formula & case & functional & remark & minimum bond distance r_min(N–Ti) [Å] & max. N-Ti bond distance [Å] & surface–adsorbate N–Al bond length [Å] \\
\hline
TiN(111) with NH adsorbed at 100% of the lattice positions that the next N atoms would occupy & surface N atom (bonded to 3 Ti, and to Al of the adsorbate; level with the adsorbate-free surface's top heavy atom) beside the adsorbed product of the step N-H* + AlMe3 → N-AlMe2* + CH4, adsorbed at an areal density of 1.08/nm² & r²SCAN+rVV10 & an idealized termination; the product may have lower forms & 1.96 & 2.05 & 1.91 \\